Calculated properties

Calculations on a pair made of Ti-site Mg and a H interstitial in rutile titanium(IV) oxide in P42/mnm (charge 0, spin 1/2, about C1 symmetry, nucleus: H with 1 O at 0.98 Å and 1 Ti at 2.37 Å, part of the defect, 3.3 Å from the atom with the most spin) with DD-PBE0 on HSE06 geometries (remark: this charge is never the stable one) yield a ¹H isotropic hyperfine coupling constant of 0.12 MHz, a ¹H dipolar hyperfine coupling T (A∥ = a_iso + 2T) of 1.76 MHz and a Voronoi spin population of the atom of 0.000 electrons.
With hybrid DFT (HSE06), we obtain for a pair made of Si-site P and a H interstitial in zircon-type ZrSiO4 (charge -1, spin 1/2, about C1 symmetry, nucleus: H with 1 P at 1.38 Å, part of the defect, 5.06 Å from the atom with the most spin) (remark: this charge is never the stable one) a ¹H isotropic hyperfine coupling constant of 0.55 MHz, a ¹H dipolar hyperfine coupling T (A∥ = a_iso + 2T) of 0.70 MHz and a Voronoi spin population of the atom of 0.002 electrons.
With hybrid DFT (HSE06), we obtain for a vacancy of Y next to interstitial H in cubic Y2O3 in Ia-3 (charge -1, spin 1/2, on the Y site with 6 O at a mean 2.28 Å, about C1 symmetry, nucleus: H with 1 O at 0.97 Å, part of the defect, 3.84 Å from the atom with the most spin) (remark: this charge is never the stable one) a ¹H isotropic hyperfine coupling constant of 0.01 MHz, a ¹H dipolar hyperfine coupling T (A∥ = a_iso + 2T) of 1.34 MHz and a Voronoi spin population of the atom of -0.001 electrons.